We ran DFT-HSE06 on ordered Hf0.75Zr0.25Se2 (P2/m, monoclinic) and found that its computed smallest direct gap is 0.676 eV.
We ran DFT-HSE06 on MgO (P3m1, trigonal) (on the lattice of ZnO) and found that its computed smallest direct gap is 5.219 eV. In experiments on unstrained MgO (rock-salt, Fm-3m), the band gap is 7.8 eV (approximate).
When AuRb2H5 (I4mm, tetragonal) is calculated with DFT-PBEsol, the computed smallest direct gap is 1.623 eV.
We ran evGW0@r2SCAN on AuCN (P6mm, hexagonal) and found that its computed smallest direct gap is 2.377 eV.